DFT results

formula; symmetry; system; theory; result
ordered AgInTe1.5Se0.5; Pc; -; PET-OMAD-S (machine-learned potential); volume 31.6 Å³/atom
CuNbS3; R-3; -; evGW0@r²SCAN; calculated band gap 0.51 eV
Al2Au2C3; R3m; -; r²SCAN; "lattice constant a 3.397 Å; lattice constant c 28.13 Å; density 8.577 g/cm³; mean distance to the nearest neighbour 2.005 Å"
BaS4Sn3; Cmmm; on the lattice of BaPb3S4; PET-OMat-S (machine-learned potential); bulk modulus 41 GPa
Ag4CuAl3; P2/m; -; vdW-DF-cx; calculated band gap 0.00 eV
CuMgO4Zn2; I-42m; at 2 GPa; BEEF-vdW; net magnetic moment 0.12 μB/atom
Mo8V; I4/mmm; -; r²SCAN+SOC; density of states within about 0.2 eV of the Fermi level 0.513 states/eV per atom
anti-CdCl2-type diyttrium carbide; -; +3.38% shear strain between [11-20] and [0001]; WC; "density of states within about 0.2 eV of the Fermi level 0.934 states/eV per atom; mean Fermi velocity 2.168 10⁵ m/s"
F2TeTh; Pmmn; -; HSE06; "onset of strong absorption (10 per μm) 2.415 eV; reflectance at 589 nm 25.21 %; refractive index at 589 nm 3.017; extinction coefficient at 589 nm 0.011; refractive index at 193 nm 2.258; extinction coefficient at 193 nm 1.891"
CoNiSi4Ti2; Pm; -; HSE06; volume 12.6 Å³/atom
FeMn3Si4Y2; P-4m2; -; PET-OMat-S (machine-learned potential); lowest optical phonon at the zone centre (negative if imaginary) 112.4 cm⁻¹
CCl3F3Si; C2/m; +1.6% uniaxial strain along [100]; rVV10; mean electron effective mass 1.96 m_e